Computed values

crystal, system, theory, remark, "log10 of the surface diffusion coefficient for mass transport times layer thickness, δD_s in cm³/s, at 100 °C for the stoichiometric crystal", "log10 of the surface diffusion coefficient for mass transport times layer thickness, δD_s in cm³/s, at 300 °C for the stoichiometric crystal", "log10 of the surface diffusion coefficient for mass transport times layer thickness, δD_s in cm³/s, at 400 °C for the stoichiometric crystal"
Ni vacancy on Si-terminated fluorite NiSi2(111), "ideal cut, lowest-energy termination", r²SCAN + transition-state theory with r²SCAN vibrations, this method missed its lab check on pure metals' adatoms; which defect holds an off-stoichiometry is unsure; a lower path may exist; a lower form of the defect may exist; this ideal face wouldn't be stable in equilibrium, -43.0, -31.0, -27.6